Formula	Space group	System	Theory	Remark	Result
CdO	Fm-3m, cubic	Te_Cd, 25% Te	r2SCAN	-	density of states within about 0.4 eV of the Fermi level 0.309 states/eV per atom
Zn2NiSc3	P4/mmm, tetragonal	(110) slab, 6.8 Å film	HSE06	doubtful: it includes the strain energy of another functional's geometry	surface energy 1.43 J/m²
SnGeSi10	Pmm2, orthorhombic	P_Si (site 8 of 10), 1 in 20	r2SCAN	-	substitution energy 0.16 eV
Ga6Cu4La	P-6m2, hexagonal	V_Ga[0] (12-fold site), 33-atom cell	r2SCAN	-	density of states within about 0.4 eV of the Fermi level 0.294 states/eV per atom
Sn3Y4La2O2	I4/mmm, tetragonal	-	r²SCAN+rVV10	-	density of states within about 0.4 eV of the Fermi level 0.519 states/eV per atom
Sc8CN3S3	R-3m, rhombohedral	C_N[0], 60-atom cell	AM05	-	density of states within about 0.4 eV of the Fermi level 0.362 states/eV per atom
Zn8Ag4La	C2/m, monoclinic	V_Zn[0] (site 4 of 4), 26-atom cell	r2SCAN	-	density of states within about 0.4 eV of the Fermi level 0.393 states/eV per atom
ZrSi2	Cmcm, orthorhombic	-	r2SCAN	-	density of states within about 0.4 eV of the Fermi level 0.231 states/eV per atom